Relaxed structures from a DFT study of CoCp(CO)2 adsorbed on bare TiN(100)

They can include metastable forms and reference structures, such as a clean host or a free molecule. Learned potentials proposed many of the starting structures, and made any amorphous part.

A slab (C7CoH5N52O2Ti52), relaxed in r2SCAN+rVV10 with the first 52 atoms held:
119
Lattice="10.77 0 0 0 10.77 0 0 0 27" pbc="T T F"
N 0 0 5
Ti 2.071 0.414 5
N 4.142 0.828 5
Ti 6.213 1.243 5
N 8.285 1.657 5
Ti 10.356 2.071 5
N 1.657 2.485 5
Ti 3.728 2.9 5
N 5.799 3.314 5
Ti 7.87 3.728 5
N 9.941 4.142 5
Ti 1.243 4.557 5
N 3.314 4.971 5
Ti 5.385 5.385 5
N 7.456 5.799 5
Ti 9.527 6.213 5
N 0.828 6.628 5
Ti 2.9 7.042 5
N 4.971 7.456 5
Ti 7.042 7.87 5
N 9.113 8.285 5
Ti 0.414 8.699 5
N 2.485 9.113 5
Ti 4.557 9.527 5
N 6.628 9.941 5
Ti 8.699 10.356 5
Ti 0 0 7.112
N 2.071 0.414 7.112
Ti 4.142 0.828 7.112
N 6.213 1.243 7.112
Ti 8.285 1.657 7.112
N 10.356 2.071 7.112
Ti 1.657 2.485 7.112
N 3.728 2.9 7.112
Ti 5.799 3.314 7.112
N 7.87 3.728 7.112
Ti 9.941 4.142 7.112
N 1.243 4.557 7.112
Ti 3.314 4.971 7.112
N 5.385 5.385 7.112
Ti 7.456 5.799 7.112
N 9.527 6.213 7.112
Ti 0.828 6.628 7.112
N 2.9 7.042 7.112
Ti 4.971 7.456 7.112
N 7.042 7.87 7.112
Ti 9.113 8.285 7.112
N 0.414 8.699 7.112
Ti 2.485 9.113 7.112
N 4.557 9.527 7.112
Ti 6.628 9.941 7.112
N 8.699 10.356 7.112
Ti 2.072 0.402 9.222
N 4.146 0.828 9.241
Ti 6.225 1.235 9.234
N 8.285 1.654 9.249
Ti 10.346 2.07 9.224
N 1.657 2.486 9.238
Ti 3.735 2.896 9.22
N 5.801 3.311 9.239
Ti 7.87 3.715 9.227
N 9.94 4.141 9.242
Ti 1.239 4.567 9.218
N 3.312 4.972 9.24
Ti 5.386 5.382 9.218
N 7.456 5.799 9.238
Ti 9.531 6.217 9.228
Ti 2.886 7.053 9.23
N 4.97 7.456 9.241
Ti 7.043 7.881 9.219
Ti 0.409 8.698 9.229
Ti 4.562 9.532 9.222
N 6.629 9.941 9.248
Ti 8.701 10.354 9.2
N 0.002 0.002 9.267
N 0.825 6.631 9.261
N 9.112 8.282 9.267
N 2.484 9.114 9.258
Ti 4.143 0.827 11.234
Ti 1.66 2.492 11.224
Ti 5.802 3.313 11.231
Ti 9.936 4.134 11.235
Ti 3.314 4.974 11.231
Ti 7.457 5.797 11.225
Ti 4.974 7.456 11.23
N 8.705 10.352 11.219
Ti 10.761 0.025 11.304
N 2.079 0.437 11.337
N 6.202 1.252 11.348
Ti 8.291 1.626 11.294
Ti 0.823 6.602 11.305
N 2.92 7.03 11.343
N 7.035 7.854 11.347
Ti 9.082 8.3 11.31
N 0.398 8.709 11.27
Ti 2.517 9.114 11.298
Ti 6.647 9.943 11.301
N 10.364 2.078 11.362
N 3.731 2.9 11.374
N 7.867 3.726 11.385
N 1.244 4.557 11.375
N 5.385 5.382 11.376
N 9.511 6.201 11.356
N 4.557 9.527 11.383
Co 0.616 8.622 13.183
C 7.334 10.295 13.811
C 8.12 0.72 13.851
C 0.616 7.032 13.894
C 8.213 9.202 13.916
C 1.946 9.489 13.877
H 6.254 10.248 13.925
C 9.465 0.352 13.973
H 7.724 1.725 13.955
H 7.925 8.167 14.045
C 9.544 9.698 13.989
H 10.298 1.025 14.13
O 0.68 6.065 14.536
H 10.345 9.149 14.548
O 2.807 10.02 14.452

A slab (C7CoH5N52O2Ti52), relaxed in rev-vdW-DF2 with the first 52 atoms held:
119
Lattice="10.7851 0 0 0 10.7851 0 0 0 27.0378" pbc="T T F"
N 0 0 5.007
Ti 2.074 0.415 5.007
N 4.148 0.829 5.007
Ti 6.222 1.245 5.007
N 8.297 1.659 5.007
Ti 10.37 2.074 5.007
N 1.659 2.489 5.007
Ti 3.733 2.904 5.007
N 5.807 3.319 5.007
Ti 7.881 3.733 5.007
N 9.955 4.148 5.007
Ti 1.245 4.563 5.007
N 3.319 4.978 5.007
Ti 5.393 5.393 5.007
N 7.466 5.807 5.007
Ti 9.54 6.222 5.007
N 0.829 6.637 5.007
Ti 2.904 7.052 5.007
N 4.978 7.466 5.007
Ti 7.052 7.881 5.007
N 9.126 8.297 5.007
Ti 0.415 8.711 5.007
N 2.489 9.126 5.007
Ti 4.563 9.54 5.007
N 6.637 9.955 5.007
Ti 8.711 10.37 5.007
Ti 0 0 7.122
N 2.074 0.415 7.122
Ti 4.148 0.829 7.122
N 6.222 1.245 7.122
Ti 8.297 1.659 7.122
N 10.37 2.074 7.122
Ti 1.659 2.489 7.122
N 3.733 2.904 7.122
Ti 5.807 3.319 7.122
N 7.881 3.733 7.122
Ti 9.955 4.148 7.122
N 1.245 4.563 7.122
Ti 3.319 4.978 7.122
N 5.393 5.393 7.122
Ti 7.466 5.807 7.122
N 9.54 6.222 7.122
Ti 0.829 6.637 7.122
N 2.904 7.052 7.122
Ti 4.978 7.466 7.122
N 7.052 7.881 7.122
Ti 9.126 8.297 7.122
N 0.415 8.711 7.122
Ti 2.489 9.126 7.122
N 4.563 9.54 7.122
Ti 6.637 9.955 7.122
N 8.711 10.37 7.122
Ti 2.074 0.403 9.232
Ti 6.234 1.236 9.242
Ti 10.36 2.072 9.232
Ti 3.739 2.901 9.227
Ti 7.881 3.72 9.236
Ti 1.241 4.572 9.227
Ti 5.393 5.39 9.226
Ti 9.544 6.226 9.236
Ti 2.89 7.062 9.24
Ti 7.052 7.892 9.229
Ti 0.41 8.71 9.241
Ti 4.568 9.545 9.233
Ti 8.713 10.369 9.213
N 0.002 0.002 9.277
N 4.152 0.829 9.254
N 8.296 1.655 9.261
N 1.659 2.489 9.251
N 5.809 3.315 9.252
N 9.953 4.146 9.255
N 3.317 4.979 9.253
N 7.467 5.807 9.252
N 0.826 6.64 9.27
N 4.976 7.467 9.255
N 9.125 8.294 9.278
N 2.488 9.127 9.269
N 6.638 9.956 9.259
Ti 4.149 0.83 11.246
Ti 1.662 2.495 11.239
Ti 5.809 3.319 11.244
Ti 9.948 4.141 11.248
Ti 3.319 4.98 11.245
Ti 7.466 5.804 11.239
Ti 4.979 7.466 11.245
N 8.718 10.365 11.243
Ti 10.775 0.025 11.314
Ti 8.301 1.629 11.307
Ti 0.828 6.608 11.311
Ti 9.096 8.309 11.322
N 0.401 8.721 11.282
Ti 2.519 9.13 11.307
Ti 6.655 9.957 11.312
N 2.08 0.436 11.36
N 6.209 1.253 11.361
N 10.377 2.081 11.376
N 3.735 2.904 11.389
N 7.877 3.731 11.4
N 1.246 4.564 11.392
N 5.391 5.389 11.39
N 9.524 6.209 11.367
N 2.921 7.041 11.363
N 7.045 7.865 11.365
N 4.564 9.541 11.399
Co 0.579 8.621 13.195
C 7.325 10.315 13.827
C 8.088 0.746 13.858
C 0.456 7.026 13.919
C 1.978 9.393 13.918
H 6.239 10.246 13.946
C 9.446 0.408 13.994
H 7.668 1.75 13.965
C 8.229 9.239 13.953
C 9.554 9.766 14.031
H 7.96 8.192 14.095
H 10.267 1.107 14.153
O 2.863 9.84 14.539
O 0.408 6.054 14.568
H 10.369 9.244 14.604

A slab (C7CoH5N52O2Ti52), relaxed in vdW-DF2 with the first 52 atoms held:
119
Lattice="11.0371 0 0 0 11.0371 0 0 0 27.6696" pbc="T T F"
N 0 0 5.124
Ti 2.122 0.424 5.124
N 4.245 0.849 5.124
Ti 6.367 1.274 5.124
N 8.491 1.698 5.124
Ti 10.613 2.122 5.124
N 1.698 2.547 5.124
Ti 3.821 2.972 5.124
N 5.943 3.396 5.124
Ti 8.065 3.821 5.124
N 10.188 4.245 5.124
Ti 1.274 4.67 5.124
N 3.396 5.094 5.124
Ti 5.519 5.519 5.124
N 7.641 5.943 5.124
Ti 9.763 6.367 5.124
N 0.849 6.792 5.124
Ti 2.972 7.217 5.124
N 5.094 7.641 5.124
Ti 7.217 8.065 5.124
N 9.339 8.491 5.124
Ti 0.424 8.915 5.124
N 2.547 9.339 5.124
Ti 4.67 9.763 5.124
N 6.792 10.188 5.124
Ti 8.915 10.613 5.124
Ti 0 0 7.288
N 2.122 0.424 7.288
Ti 4.245 0.849 7.288
N 6.367 1.274 7.288
Ti 8.491 1.698 7.288
N 10.613 2.122 7.288
Ti 1.698 2.547 7.288
N 3.821 2.972 7.288
Ti 5.943 3.396 7.288
N 8.065 3.821 7.288
Ti 10.188 4.245 7.288
N 1.274 4.67 7.288
Ti 3.396 5.094 7.288
N 5.519 5.519 7.288
Ti 7.641 5.943 7.288
N 9.763 6.367 7.288
Ti 0.849 6.792 7.288
N 2.972 7.217 7.288
Ti 5.094 7.641 7.288
N 7.217 8.065 7.288
Ti 9.339 8.491 7.288
N 0.424 8.915 7.288
Ti 2.547 9.339 7.288
N 4.67 9.763 7.288
Ti 6.792 10.188 7.288
N 8.915 10.613 7.288
Ti 2.116 0.407 9.441
Ti 3.827 2.976 9.438
Ti 1.269 4.684 9.445
Ti 5.518 5.519 9.436
Ti 7.218 8.093 9.447
Ti 4.691 9.77 9.444
N 4.247 0.854 9.47
Ti 6.391 1.26 9.454
N 8.492 1.692 9.494
Ti 10.593 2.115 9.456
N 1.694 2.548 9.479
N 5.946 3.395 9.473
Ti 8.067 3.794 9.455
N 10.185 4.24 9.487
N 3.393 5.097 9.476
N 7.643 5.942 9.48
Ti 9.774 6.371 9.463
N 0.842 6.795 9.5
Ti 2.949 7.227 9.459
N 5.096 7.641 9.476
N 9.332 8.491 9.489
Ti 0.419 8.906 9.498
N 2.554 9.339 9.489
N 6.792 10.192 9.485
Ti 8.906 10.619 9.463
N 0.001 11.032 9.503
Ti 4.233 0.879 11.496
Ti 1.699 2.561 11.507
Ti 5.944 3.405 11.504
Ti 10.175 4.226 11.525
Ti 3.399 5.098 11.511
Ti 7.647 5.929 11.508
Ti 5.118 7.625 11.507
Ti 9.249 8.503 11.546
Ti 0.032 0.026 11.583
N 2.145 0.448 11.592
N 6.338 1.3 11.573
Ti 8.491 1.653 11.612
N 3.821 2.977 11.637
N 5.517 5.516 11.638
N 9.745 6.354 11.644
Ti 0.827 6.759 11.605
N 3.008 7.207 11.597
N 7.202 8.05 11.632
N 0.386 8.91 11.567
Ti 2.646 9.346 11.573
N 8.916 10.6 11.565
N 10.62 2.113 11.659
N 8.057 3.818 11.655
N 1.273 4.675 11.651
N 4.667 9.769 11.656
Ti 6.777 10.206 11.657
Co 0.823 8.911 13.436
C 7.004 10.722 14.095
C 7.869 0.853 14.224
H 7.524 1.88 14.228
H 5.922 10.763 14.156
C 1.219 7.412 14.316
C 1.348 10.292 14.413
C 7.777 9.597 14.514
H 7.408 8.586 14.617
C 9.126 0.411 14.676
C 9.077 10.034 14.839
H 9.977 1.041 14.894
O 1.576 6.53 14.996
O 1.784 0.125 15.057
H 9.871 9.412 15.225
